First-principles data

## Hf2N2S (P-3m1), +0.75% uniaxial strain along [0001]
WC results
calculated smallest valence-to-conduction band gap at the same k-point: 1.907 eV